MgVN<sub>2</sub> (R-3m), spins antiparallel between neighbouring (0001) planes / PBEsol / calculated band gap 0.00 eV
NbSnS<sub>4</sub> (Pmmn) / HSE06+D3(BJ) / calculated band gap 0.00 eV
Fr4NaAg3S4 (C2/m), at 2 GPa / PBEsol / calculated band gap 1.74 eV
MoSe<sub>2</sub> (R-3m) / r2SCAN+rVV10 / calculated band gap 0.00 eV; vs observed: MoSe2 (layer-type, P63/mmc): band gap 1.1 eV
TiSn3S7Se (R3m), -1% uniaxial strain along [0001] / PBEsol / calculated band gap 0.28 eV
delafossite YCuO2 (R-3m), +1.2% biaxial strain in the (10-10) plane / QSGW / calculated band gap 5.26 eV; vs observed: unstrained YCuO2 (phase not stated): optical gap 3.5 eV
CoAlPb (Pnma) / WC / calculated band gap 0.00 eV
LaAlAs<sub>2</sub>O<sub>6</sub> (R-3) / PBEsol / calculated band gap 2.99 eV